crystal & space group & method & result \\
\hline
rhombohedral Ca$_2$ClF$_2$K$_2$N & #166 & r2SCAN & mean atomic volume 19 Å³ per atom \\
triclinic K$_3$N$_5$Si$_3$ & #2 & HSE06 & calculated direct gap E$_g$^dir 3.78 eV; density ρ 3.00 g cm⁻³; decomposition energy (negative if stable) 143 meV per atom \\
hexagonal B$_3$NO$_3$ & #194 & derived from diffusion Monte Carlo on cohesion (with LDA's fixed nodes) and from the RPA on formation and cohesion (on r2SCAN's orbitals) & RPA underestimate of E$_{coh}$ 0.36 eV atom⁻¹ \\
Hg2SeS4 & C2 & r2SCAN & first-step gravimetric O$_2$ capacity 5.3 % \\
hexagonal Al$_5$B$_{12}$ & #191 & r2SCAN & density ρ 2.97 g cm⁻³; E$_{coh}$ 5.48 eV atom⁻¹; Fermi-level density of states 0.124 per eV per atom \\
B2 BeTi & - & PBEsol & mean atomic volume 12 Å³ per atom \\
BeCrN2 & R3m & r2SCAN & magnetic moment 0.0 Bohr magnetons per atom \\
rhombohedral MgO$_6$Ti$_3$ & #148 & r2SCAN & magnetic moment 0.0 Bohr magnetons per atom \\
trigonal BeMn$_6$Nb$_4$Ni & #164 & PBEsol & G 114 GPa; modulus of elasticity in tension 297 GPa \\
trigonal N$_3$ScVY & #156 & r2SCAN & mean atomic volume 11 Å³ per atom \\
monoclinic BaCoInO$_4$ & #4 & r2SCAN+U & calculated band gap E$_g$ 0.8 eV \\
trigonal Bi$_3$Na$_2$O$_{18}$Os$_3$Sc$_2$Ti & #143 & HSE06 & maximum on-site magnetic moment 1.39 μ_B; magnetic polarization J 0.00 T; lowest energy among non-FM spin configurations, referenced to FM -45.7 meV per magnetic atom \\
trigonal Be$_8$C$_3$MgN$_2$ & #164 & HSE06 & calculated direct gap E$_g$^dir 4.42 eV \\
La4Cu4O9 & Pmm2 & r2SCAN+U & G 31 GPa; modulus of elasticity in tension 85 GPa \\
HfNb3Fe8 & P3m1 & r2SCAN & formation energy per atom -0.1 eV atom⁻¹ \\
trigonal B$_7$Cl$_6$CoMnMo$_4$N$_7$NiS$_6$Se$_2$ & #143 & HSE06 & calculated band gap E$_g$ 1.7 eV \\